orthorhombic In4AsSb3 (Pmm2, No. 25) by DFT-LDA => lowest Γ-point phonon frequency excluding acoustic modes (imaginary reported as negative) 37.54 cm⁻¹